First-principles data

Task: estimate the optB88-vdW//rev-vdW-DF2 result for the reaction Rh(EtCp)(cod)* + O* → Rh(EtCp)* + cyclo[CH(O)CH2CH2CHCHCH2CH2CH]* on Rh(211) precovered with 7.9 O per nm² (1.78 nm² cell, cod: 1,5-cyclooctadiene) (remark: the same calculation in rev-vdW-DF2 missed its lab check on clean surfaces' barriers; the barrier may be too high, as the path starts above the reactants' lowest state; the layer rearranges into a higher form than its reference, and a lower one may exist; the clean surface was searched harder than the layer; only an estimate, as no saddle converged; it binds differently on the clean surface; the clean surface's cell may differ in width; the clean surface's value is doubtful).
Answer: energy of the transition state less that on the clean surface, both relative to the gas 2.28 eV

Task: estimate the RPBE//rev-vdW-DF2 result for HCOOH* → HCOO* + H* on acac-precovered Ir(211) (1.6 acac/nm²) (1.82 nm² cell, acac: acetylacetonate) (remark: the layer has a lower arrangement that the search missed; counts from the reactant's rearranged layer; the top may be too high, as its layer is in a higher form than the reactant's; the search may have missed a lower arrangement of the layer; the clean surface's cell may differ in width).
Answer: energy of the transition state less that on the clean surface, both relative to the gas 0.22 eV

Task: estimate the rev-vdW-DF2 result for Ru(dmpd)2* → Ru(CH₃C(CH)CHC(CH₂)CH₃)(dmpd)* + H* on Ru(0001) with 7.5 NH nm⁻² preadsorbed (1.59 nm² cell, dmpd: 2,4-dimethylpentadienyl) (remark: this method missed its lab check on clean surfaces' barriers; the layer has a lower arrangement that the search missed; it binds differently on the clean surface).
Answer: energy of the transition state less that on the clean surface, both relative to the gas 1.53 eV

Task: estimate the RPBE//rev-vdW-DF2 result for the reaction MoHCp(CO)3* → MoH(CO)3* + (Cp)* on Mo(110) precovered with 11.4 O per nm² (1.75 nm² surface supercell) (remark: the layer has a lower arrangement that the search missed; the barrier may be far too high, as the path may not begin at the reactant's lowest pose; the layer rearranges into a higher form than its reference, and a lower one may exist; DFT didn't follow the whole path; the clean surface's value is doubtful).
Answer: energy of the transition state less that on the clean surface, both relative to the gas 4.46 eV